{"compound": "InMnF₃ (100) surface", "space_group": "C2/m", "system": "10.8 Å thick layer", "method": "GGA-PBEsol", "remark": "not the ground state", "electron affinity (EA) [eV]": 2.9}
{"compound": "RbCl₂F (110) surface", "space_group": "P4/mmm", "system": "16.8 Å thick layer", "method": "GGA-PBEsol", "electron affinity (EA) [eV]": 3.8}